Calculated properties

1. one adsorbed Al atom on a (0001)-oriented Ti substrate compressed by 3% along both in-plane directions: transition-state theory on RPBE with PBEsol's prefactor (remark: not checked against measurements; probably depends on the cell's size; the clean slab's structure differs between functionals; only a scale, as the barrier is under 3 kT) rate per path of hopping in the easiest direction (25 °C) 2e+12 s⁻¹, rate per path of hopping in the easiest direction (100 °C) 2.3e+12 s⁻¹, rate per path of hopping in the easiest direction (250 °C) 2.7e+12 s⁻¹, rate per path of hopping in the easiest direction (400 °C) 3e+12 s⁻¹
2. a single Cu adatom on two layers of pseudomorphic Ag on Pt(111): transition-state theory on RPBE with PBEsol's prefactor (remark: not checked against measurements; the added element's arrangement is assumed; only a scale, as the barrier is under 3 kT) rate per path of hopping in the easiest direction (25 °C) 7.3e+11 s⁻¹, rate per path of hopping in the easiest direction (100 °C) 8.9e+11 s⁻¹, rate per path of hopping in the easiest direction (250 °C) 1.1e+12 s⁻¹, rate per path of hopping in the easiest direction (400 °C) 1.3e+12 s⁻¹
3. one adsorbed Co atom on a (111)-oriented Ir substrate compressed by 3% along both in-plane directions: transition-state theory on r2SCAN+rVV10 (remark: not checked against measurements; only a scale, as the barrier is under 3 kT) rate per path of hopping in the easiest direction (400 °C) 1.2e+11 s⁻¹
4. single chlorine atom on the (100) face of aluminum: transition-state theory on r2SCAN+rVV10 (remark: this method missed its lab check on barriers; only a scale, as the barrier is under 3 kT) rate per path of hopping in the easiest direction (25 °C) 4.1e+11 s⁻¹, rate per path of hopping in the easiest direction (100 °C) 6e+11 s⁻¹, rate per path of hopping in the easiest direction (250 °C) 9.4e+11 s⁻¹, rate per path of hopping in the easiest direction (400 °C) 1.2e+12 s⁻¹
5. a single Cu adatom on one layer of pseudomorphic Co on Ru(0001): transition-state theory on r2SCAN+rVV10 with PBEsol's prefactor (remark: not checked against measurements; a lower site may have been missed; the program warned about an electronic state; the added element's arrangement is assumed; only a scale, as the barrier is under 3 kT) rate per path of hopping in the easiest direction (250 °C) 2.4e+11 s⁻¹, rate per path of hopping in the easiest direction (400 °C) 4e+11 s⁻¹
6. single osmium atom on the (110) face of tungsten: transition-state theory on PBEsol with r2SCAN+rVV10's prefactor (remark: the same calculation in r2SCAN+rVV10 missed its lab check on barriers) rate per path of hopping in the easiest direction (25 °C) 3.7e-06 s⁻¹, rate per path of hopping in the easiest direction (100 °C) 0.012 s⁻¹, rate per path of hopping in the easiest direction (250 °C) 130 s⁻¹, rate per path of hopping in the easiest direction (400 °C) 22000 s⁻¹
7. single phosphorus atom on the (100) face of molybdenum: transition-state theory on RPBE with PBEsol's prefactor (remark: the same calculation in r2SCAN+rVV10 missed its lab check on barriers) rate per path of hopping in the easiest direction (25 °C) 7.5e-16 s⁻¹, rate per path of hopping in the easiest direction (100 °C) 3.2e-10 s⁻¹, rate per path of hopping in the easiest direction (250 °C) 0.00083 s⁻¹, rate per path of hopping in the easiest direction (400 °C) 3.0 s⁻¹
8. single fluorine atom on the (111) face of rhodium: transition-state theory on PBEsol (remark: the same calculation in r2SCAN+rVV10 missed its lab check on barriers; only a scale, as the barrier is under 3 kT) rate per path of hopping in the easiest direction (400 °C) 5.2e+11 s⁻¹
9. single Ti adatom on 1.5% biaxially tensile-strained Ta(110): transition-state theory on r2SCAN+rVV10 (remark: not checked against measurements; functionals disagree on its spin) rate per path of hopping in the easiest direction (25 °C) 2.5e+08 s⁻¹, rate per path of hopping in the easiest direction (100 °C) 1.5e+09 s⁻¹, rate per path of hopping in the easiest direction (250 °C) 1.2e+10 s⁻¹, rate per path of hopping in the easiest direction (400 °C) 3.9e+10 s⁻¹
10. one adsorbed Al atom on a (0001)-oriented Co substrate compressed by 1.5% along both in-plane directions: transition-state theory on RPBE (remark: not checked against measurements; only a scale, as the barrier is under 3 kT) rate per path of hopping in the easiest direction (25 °C) 4.8e+11 s⁻¹, rate per path of hopping in the easiest direction (100 °C) 6.4e+11 s⁻¹, rate per path of hopping in the easiest direction (250 °C) 9e+11 s⁻¹, rate per path of hopping in the easiest direction (400 °C) 1.1e+12 s⁻¹
11. a single Pd adatom on bare NiSi(010), in the setting Pnma, whose b is the shortest axis: transition-state theory on r2SCAN+rVV10 (remark: this method missed its lab check on barriers; a lower route may have been missed; probably depends on the cell's size; the thin slab distorts; the surface is metastable, as it has a lower form) rate per path of hopping in the easiest direction (25 °C) 600 s⁻¹, rate per path of hopping in the easiest direction (100 °C) 55000 s⁻¹, rate per path of hopping in the easiest direction (250 °C) 9.4e+06 s⁻¹, rate per path of hopping in the easiest direction (400 °C) 1.6e+08 s⁻¹
12. single Au adatom on monolayer h-BN under 3% of biaxial tension: transition-state theory on r2SCAN+rVV10 (remark: this method missed its lab check on barriers; the prefactor is assumed, and may be tenfold off; only a scale, as the barrier is under 3 kT) rate per path of hopping in the easiest direction (250 °C) 1.3e+12 s⁻¹, rate per path of hopping in the easiest direction (400 °C) 2.6e+12 s⁻¹